Calculated properties

## zinc-blende GeSi (F-43m), Zn on Ge's site
DD-RSH-CAM results
d_min(Zn–Si), q = 0: 2.34 angstrom
magnitude of the Zn displacement from its lattice site for defect charge 0: 0.03 angstrom
d_min(Zn–Si), q = -1: 2.34 angstrom
magnitude of the Zn displacement from its lattice site for defect charge -1: 0.01 angstrom
d_min(Zn–Si), q = -2: 2.34 angstrom
magnitude of the Zn displacement from its lattice site for defect charge -2: 0.04 angstrom

## 3C-SiC (F-43m), Zn dopant on a C site
HSE06 results
d_min(Zn–Si), q = 0: 2.15 angstrom
magnitude of the Zn displacement from its lattice site for defect charge 0: 0.06 angstrom
d_min(Zn–Si), q = -1: 2.13 angstrom
magnitude of the Zn displacement from its lattice site for defect charge -1: 0.04 angstrom

## hexagonal MoSi2, interstitial Zn atom
DD-RSH-CAM results
remark: this charge state isn't settled
d_min(Zn–Si), q = +2: 2.15 angstrom
d_min(Zn–Si), q = -2: 2.24 angstrom